compound & symmetry & method & average volume per atom [Å³ per atom] \\
\hline
CdPbS$_{2}$ & P$\bar{4}$m2 & PBE & 31.0 \\